Simulation summary

According to r²SCAN, strontium gold gallium germanide (Sr2AuGa3Ge4) (P-4m2) has a ρλ along the worst axis of 99.3 ×10⁻¹⁶ Ω m².
At the r2SCAN+rVV10 level, strontium aluminum antimonide (Sr4AlSb4) (P42/nmc) shows a ρλ along the worst axis of 54.9 ×10⁻¹⁶ Ω m².
At the r²SCAN level, Ca2Rh5SnSi2 (P4/mbm) shows a ρλ along the worst axis of 61.9 ×10⁻¹⁶ Ω m².
At the r²SCAN level, CaRhIrAl2 (P4/nmm) shows a ρλ along the worst axis of 31.7 ×10⁻¹⁶ Ω m².